DFT results

At the PBEsol level, BaNiSn$_{2}$ (space group R-3m, #166) shows a Debye temperature from elastic constants of 237.6 K. According to r2SCAN+SOC, Hf replacing Sc (HfSc) (site 3 of 4) in Sc$_{5}$Ga$_{3}$ (space group C2/m, #12) (1 in 20) (remark: doubtful: it includes the strain energy of another functional's geometry) has a substitution energy of 0.31 eV.